With DFT (r2SCAN), we obtain for Ga₂PoS₄ (space group I4/m, No. 87) an E_form of -0.61 eV per atom. Calculations on VO(S2O7)(SO4) (space group P-1) with r2SCAN+rVV10 yield an E_form of -1.42 eV per atom. With r2SCAN+rVV10, we obtain for BaAu2AlSe4 (space group I222) an E_form of -0.94 eV per atom. Calculations on ZnTa₂(P₂O₇)₃ (space group P2₁/c, No. 14) with DFT (r2SCAN) yield an E_form of -2.50 eV per atom. Calculations on C₁₄H₃₂CaN₁₀O₁₆ (space group P1̄, No. 2) with r2SCAN+rVV10 yield an E_form of -0.66 eV per atom. With r2SCAN+U, we obtain for Ca₂ErUO₆ (space group R3, No. 146) an E_form of -3.63 eV per atom. With DFT (r2SCAN), we obtain for LaCu₂ (space group I4₁/amd, No. 141) an E_form of -0.18 eV per atom. With r2SCAN+rVV10, we obtain for C₁₆H₁₄N₂O₅ (space group P1̄, No. 2) an E_form of -0.12 eV per atom. Calculations on BaSm₂S₄ (space group Pnma, No. 62) with r2SCAN+rVV10 yield an E_form of -2.48 eV per atom. Calculations on Hf2TiIrAu2Al3 (space group Amm2) with DFT (r2SCAN) yield an E_form of -0.77 eV per atom. Calculations on Zr₁₀NiSnSb₄ (space group I422, No. 97) with DFT (r2SCAN) yield an E_form of -0.70 eV per atom. With DFT (r2SCAN), we obtain for Ba₂CuRuO₆ (space group I4/mmm, No. 139) an E_form of -1.86 eV per atom. With DFT (r2SCAN), we obtain for NiPd₃Zn (space group C2/m, No. 12) an E_form of -0.25 eV per atom. Calculations on Zr₄CuZn (space group P4/mmm, No. 123) with DFT (r2SCAN) yield an E_form of -0.16 eV per atom. With DFT (r2SCAN), we obtain for LaY3Co2 (space group C2/m) an E_form of -0.02 eV per atom. With DFT (r2SCAN), we obtain for EuSbO2I (space group Cmcm) an E_form of -2.02 eV per atom. Calculations on Sc₃Zn₈ (space group Immm, No. 71) with DFT (r2SCAN) yield an E_form of -0.35 eV per atom. Calculations on RbMgAlF6 (space group Imma) with DFT (r2SCAN) yield an E_form of -3.73 eV per atom. With DFT (r2SCAN), we obtain for Rh₃Pt₁₂Zn (space group P4/mmm, No. 123) an E_form of -0.11 eV per atom. Calculations on K4U3O10 (space group Cmmm) with r2SCAN+U yield an E_form of -3.01 eV per atom. Calculations on K2Cu3Ge5O14 (space group P-1) with DFT (r2SCAN) yield an E_form of -1.60 eV per atom. With DFT (r2SCAN), we obtain for YNiAl₂ (space group Cmmm, No. 65) an E_form of -0.60 eV per atom. Calculations on Al(TeO₃)F (space group P2₁/c, No. 14) with DFT (r2SCAN) yield an E_form of -2.34 eV per atom. Calculations on CaMgAu₂ (space group P4/mmm, No. 123) with DFT (r2SCAN) yield an E_form of -0.70 eV per atom. With DFT (r2SCAN), we obtain for La₁₁Ni₄Zn₉ (space group Cmmm, No. 65) an E_form of -0.33 eV per atom. With DFT (r2SCAN), we obtain for Sc₃Cu₂Au (space group P4/mmm, No. 123) an E_form of -0.47 eV per atom. Calculations on Mg₂Hf₂Ir₃ (space group R3̄m, No. 166) with DFT (r2SCAN) yield an E_form of -0.76 eV per atom. Calculations on TmFe₂Ge₂ (space group I4/mmm, No. 139) with DFT (r2SCAN) yield an E_form of -0.46 eV per atom. Calculations on Zr₅Pb₃Te (space group P6₃/mcm, No. 193) with DFT (r2SCAN) yield an E_form of -0.49 eV per atom. With DFT (r2SCAN), we obtain for Pd₆AlSb (space group P4/mmm, No. 123) an E_form of -0.52 eV per atom. Calculations on Ba₂Ti₃Ir₄O₁₈ (space group P2₁/c, No. 14) with DFT (r2SCAN) yield an E_form of -2.07 eV per atom. Calculations on HgPuV₂O₈ (space group C2/m, No. 12) with r2SCAN+U yield an E_form of -2.32 eV per atom.